Calculated properties

Crystal, Space group, Theory, Result
tetragonal CaMg8Rh4 intermetallic, I4/mmm, DFT-r2SCAN, mean Bader charge (Ca) 1.32 e; mean Bader charge (Mg) 1.38 e; mean Bader charge (Rh) -3.09 e
orthorhombic Ba2InTiS5 (barium indium titanium sulfide), Cmc2_1, r2SCAN+rVV10 shifted to the HSE06 gap, refractive index at 589 nm (along a) 2.52; refractive index at 589 nm (along b) 2.39; refractive index at 589 nm (along c) 2.37